DFT results

Calculations on the gas-phase dissociative ionization e⁻ + TiFCl → TiCl + F⁺ + 2 e⁻ with ωB97M-V//ωB97X-D3(BJ) (remark: not checked against measurements) yield a reaction threshold energy from thermochemistry at 0 K of 23.81 eV.
Calculations on formation of cyclo[C(CH₂CH₃)CH₂CH₂CHCH]* and H* from cyclo[C(CH₂CH₃)CH₂CH₂CH₂CH]* on the Ir(211) facet with r2SCAN+rVV10//rev-vdW-DF2 (remark: not checked against measurements) yield a reaction energy at infinite separation of the adsorbed species of -0.73 eV.